Computed values

Crystal & Symmetry & Case & Theory & Result \\
\hline
Ca2RuSi2 & C2/m & - & r2SCAN & net moment 0.0 μB/atom \\
Cd4TeSeS2 & I-4, No. 82 & - & r2SCAN+rVV10 & volume 28 Å³/atom \\
BiSc3Te2 & Immm & - & PBEsol & density 6.63 g/cm³; energy above competing phases 43 meV/atom; states at Fermi level 0.61 per eV per atom \\
strontium niobium oxide (SrNbO3) & Pnma, No. 62 & - & r2SCAN+rVV10 & energy of formation -3.2 eV/atom \\
bismuth selenide (Bi2Se) & P-3m1, No. 164 & - & r2SCAN+rVV10 & density 8.67 g/cm³; energy above competing phases 6 meV/atom; cohesive energy 2.84 eV/atom; states at Fermi level 0.05 per eV per atom \\
strontium titanium oxide (SrTi2O5) & Cmcm, No. 63 & (021) face & r2SCAN & surface energy 0.8 J/m2 \\
LiSi2P3 & Cc & - & HSE06 & calculated band gap 1.5 eV \\
CuGeAsTe & R3m, No. 160 & - & r2SCAN & energy of formation -0.1 eV/atom \\